the aqueous cleavage of the Zr-O bond of Zr(OSiH3)2(OH)-OSiH3 (a cluster model of a silicate of Zr) by F⁻, 3 further explicit waters, etchant at 1 mol/L, a path on which the metal first binds the new group
functional: PBE0-D3(BJ)/SMD//B3LYP-D4
remark: this method missed its lab check; includes the metal's uptake of water; the metal may hold too few waters; forms with a further bridge, which can be much lower, were left out
free energy of the pre-reaction complex with respect to the isolated reactants at 25 °C: -10.3 kJ mol⁻¹
ΔG‡(TS1) vs. separated reactants (Zr–F formation, 25 °C): 28.0 kJ mol⁻¹
relative Gibbs energy of intermediate 1 (bond intact, new group other than H2O on the metal center, 25 °C, separated reactants = 0): -42.0 kJ mol⁻¹
free energy of the second transition state (2 hydrogen transfers) with respect to the isolated reactants at 25 °C: -5.0 kJ mol⁻¹
ΔG of the second intermediate vs. separated reactants (bond intact, new ligand other than H2O on the metal, 25 °C): -11.7 kJ mol⁻¹
G_rel of the 3rd TS (Zr-O bond-breaking step, T = 25 °C, zero at isolated reactants): 5.8 kJ mol⁻¹

a-InGaZnO (In:Ga:Zn = 3:1:2), O atom (bonded to 4 In; 3.78 Å from the defect) at interstitial H (charge +1; as a hydroxyl; nearest metals Ga at 2.3 Å, In at 2.7 Å, In at 2.7 Å, In at 2.9 Å and In at 2.9 Å)
functional: DFT (r2SCAN)
remark: not checked against measurements; a learned potential made the glass; includes a lasting rearrangement of the glass; without the cell's charged background, about 0.2 eV higher per unit of positive charge; with the core hole its sign may differ
O 1s binding energy shift without final-state effects, relative to the O average in the defect-free film: -0.07 eV
defect-induced initial-state shift in the O 1s binding energy of the same atom: -0.05 eV